{"formula": "trigonal AlN3ScY", "sg": "P3m1", "case": "O_N (next to 3 Sc and 3 Y), sublattice concentration 1/12", "xc": "PBEsol", "remark": "doubtful: it includes the strain energy of another functional's geometry", "substitutional energy [eV]": -2.82}
{"formula": "K2H4PN", "sg": "Pm", "case": "Ca substituting for K (14-fold site), 1 in 8", "xc": "PET-OMat-S (machine-learned potential)", "substitutional energy [eV]": -0.84}
{"formula": "Hf7TiC4N4", "sg": "Pmm2", "case": "Mo substituting for Hf (site 5 of 5), 1 in 14", "xc": "PET-OMat-S (machine-learned potential)", "substitutional energy [eV]": 2.85}
{"formula": "rhombohedral Ba2O16Zr7", "sg": "R-3", "case": "Hf_Zr (6-fold site), sublattice concentration 1/7", "xc": "PBEsol", "remark": "doubtful", "substitutional energy [eV]": -0.41}
{"formula": "trigonal Al3AsBiSb", "sg": "P3m1", "case": "Pb_Al (next to 1 As and 3 Sb), sublattice concentration 1/12", "xc": "PBEsol+D3(BJ)", "remark": "doubtful: it includes the strain energy of another functional's geometry", "substitutional energy [eV]": 1.38}
{"formula": "rhombohedral BaFe2HfO6", "sg": "R3", "case": "Co_Fe (6-fold site), sublattice concentration 1/6", "xc": "PBE", "substitutional energy [eV]": 1.29}
{"formula": "SnSi3O8", "sg": "P2/m", "case": "Sb substituting for Si (site 2 of 2), 1 in 12", "xc": "PET-OMat-S (machine-learned potential)", "substitutional energy [eV]": 4.53}
{"formula": "epsilon-GaTe", "sg": "P-6m2", "case": "Br_Te (site 1 of 2), sublattice concentration 1/16", "xc": "LDA", "remark": "doubtful: it includes the strain energy of another functional's geometry", "substitutional energy [eV]": 0.06}
{"formula": "trigonal ordered WS1.75Se0.25", "sg": "P3m1", "case": "P_Se, sublattice concentration 1/4", "xc": "r2SCAN+rVV10", "substitutional energy [eV]": 1.34}
{"formula": "trigonal BeCd3S6Zn2", "sg": "P3m1", "case": "Al_Cd (site 1 of 3), sublattice concentration 1/9", "xc": "r2SCAN", "substitutional energy [eV]": 0.17}
{"formula": "trigonal ordered PtS0.75Se1.25", "sg": "P3m1", "case": "P_S (site 1 of 3), sublattice concentration 1/9", "xc": "r2SCAN+D3(BJ)", "substitutional energy [eV]": 0.26}
{"formula": "hexagonal BiCu2Sn", "sg": "P-6m2", "case": "As_Sn, sublattice concentration 1/8", "xc": "AM05", "remark": "doubtful: it includes the strain energy of another functional's geometry", "substitutional energy [eV]": 0.22}
{"formula": "ordered W0.5Mo0.5O2", "case": "Nb_Mo in a sheet, sublattice concentration 1/6", "xc": "AM05", "substitutional energy [eV]": -1.27}
{"formula": "trigonal CTiW", "sg": "P3m1", "case": "Mg_Ti, sublattice concentration 1/9", "xc": "r2SCAN", "substitutional energy [eV]": 2.59}
{"formula": "CuPt-ordered InAs0.5Sb0.5", "case": "Si_Sb, sublattice concentration 1/7", "xc": "PBEsol", "substitutional energy [eV]": 0.89}
{"formula": "tetragonal PbSnTe2", "sg": "P4/mmm", "case": "Sb_Te (next to 2 Pb and 4 Sn), sublattice concentration 1/16", "xc": "vdW-DF2", "remark": "doubtful: it includes the strain energy of another functional's geometry", "substitutional energy [eV]": 1.41}
{"formula": "eta-carbide-type OPd2Zr4", "case": "F_O, sublattice concentration 1/4", "xc": "PBEsol", "substitutional energy [eV]": 2.25}
{"formula": "2H-WS2", "sg": "P63/mmc", "case": "As substituting for S, under +2.4% of biaxial strain in the (0001) plane, 1 in 16", "xc": "PBE+D3(BJ)", "substitutional energy [eV]": 2.01}
{"formula": "Sc2Ge2Te5", "sg": "P-3m1", "case": "P substituting for Te (next to 3 Sc), 1 in 20", "xc": "LDA", "remark": "doubtful: it includes the strain energy of another functional's geometry", "substitutional energy [eV]": 1.40}
{"formula": "BaNa2S2", "sg": "P-3m1", "case": "P substituting for S, 1 in 12", "xc": "r2SCAN", "substitutional energy [eV]": 3.62}
{"formula": "Se4TaW", "case": "vanadium-for-Ta substitution in a sheet, sublattice concentration 1/6", "xc": "MACE-MPA-0 (machine-learned potential)", "substitutional energy [eV]": 0.50}
{"formula": "orthorhombic GeO8TiZr2", "sg": "Pmmm", "case": "N_O (next to 2 Ge and 1 Zr), sublattice concentration 1/24", "xc": "LDA", "remark": "doubtful: it includes the strain energy of another functional's geometry", "substitutional energy [eV]": 4.48}
{"formula": "monoclinic ordered Ge0.4375Si0.5625", "sg": "Pm", "case": "P_Si (site 5 of 9), sublattice concentration 1/18", "xc": "PBEsol", "remark": "doubtful", "substitutional energy [eV]": 0.25}
{"formula": "tetragonal ordered Sn0.2Si0.3Ge0.5", "sg": "I-4m2", "case": "B_Si (site 1 of 2), sublattice concentration 1/9", "xc": "r2SCAN", "remark": "doubtful: it includes the strain energy of another functional's geometry", "substitutional energy [eV]": 1.13}
{"formula": "B1 OZn", "case": "Ga_Zn, sublattice concentration 1/16", "xc": "PET-OMAD-S (machine-learned potential)", "substitutional energy [eV]": -0.11}
{"formula": "orthorhombic GaMg6Sb", "sg": "Pmm2", "case": "Bi_Sb, sublattice concentration 1/4", "xc": "r2SCAN+D3(BJ)", "remark": "doubtful: it includes the strain energy of another functional's geometry", "substitutional energy [eV]": 0.30}
{"formula": "NaIO2F2", "sg": "Cmcm", "case": "Pb substituting for Na, 1 in 4", "xc": "WC", "remark": "doubtful: it includes the strain energy of another functional's geometry", "substitutional energy [eV]": 2.52}
{"formula": "trigonal ordered HfS0.5SeTe0.5", "sg": "P3m1", "case": "As_Te, sublattice concentration 1/4", "xc": "r2SCAN", "remark": "doubtful: it includes the strain energy of another functional's geometry", "substitutional energy [eV]": 0.99}
{"formula": "monoclinic ordered Bi2S1.5Se1.5", "sg": "Pm", "case": "Si_Bi (site 7 of 8), sublattice concentration 1/16", "xc": "PET-OMat-S (machine-learned potential)", "remark": "doubtful: it includes the strain energy of another functional's geometry", "substitutional energy [eV]": 0.38}
{"formula": "tetragonal LaOCl", "sg": "P4/nmm", "case": "F substituting for O, 1 in 8", "xc": "SevenNet-l3i5+D3(BJ) (machine-learned potential)", "substitutional energy [eV]": 0.75}
{"formula": "Al2SeS", "sg": "R3m", "case": "Pb substituting for Al (next to 1 Al and 3 Se), 1 in 14", "xc": "LDA", "remark": "doubtful: it includes the strain energy of another functional's geometry", "substitutional energy [eV]": 2.12}
{"formula": "triclinic ordered Ge0.6Si0.4", "sg": "P1", "case": "As_Ge (site 2 of 6), sublattice concentration 1/18", "xc": "PET-MAD-S 1.6 (machine-learned potential)", "substitutional energy [eV]": 0.33}